First-principles data

With HSE06@PBE, we obtain for ordered InTe0.375Se0.375S0.25 [Pm] a theoretical bandgap energy of 0.9 eV.
Calculations on NiPt [R-3m] (+2.4% uniaxial strain along [0001]) with PBEsol yield a theoretical bandgap energy of 0.0 eV. Measurements on unstrained Pt0.5Ni0.5 (alloy, disordered fcc, Fm-3m) find a band gap of 0 eV (a metal, no gap).